First-principles data

crystal & case & functional & remark & average Mn–N bond length [Å] & average Mn–C bond length [Å] & mean bridged Mn···Mn interatomic distance [Å] & closest approach of carbon and hydrogen atoms in different molecules [Å] & minimum intermolecular H–H distance [Å] & minimum intermolecular C–C distance [Å] \\
\hline
solid Mn2(C7H12N3)2(C5H5)2 (C7H12N3 has SMILES C1CN=C2[N-]CCCN2C1) & molecular crystal, space group P-1, 1 formula unit per primitive cell & rev-vdW-DF2 & the crystal's bond lengths may be wrong, to judge by measurements & 2.156 & 2.491 & 2.780 & 2.61 & 2.29 & 3.53 \\